Computed values

| Formula | Theory | Remark | Result |
|---|---|---|---|
| a-Si–Ca–B–O–N (24.7 at.% Si, 10.9 at.% Ca, 6.3 at.% B, 35.5 at.% O and 22.7 at.% N) | DFT-r2SCAN | a learned potential made the glass | static dielectric constant ε_0 7.974 |
| amorphous Sn72Ga28 oxide | r2SCAN with HSE06's shift | a learned potential made the glass | n(633 nm) 2.040 |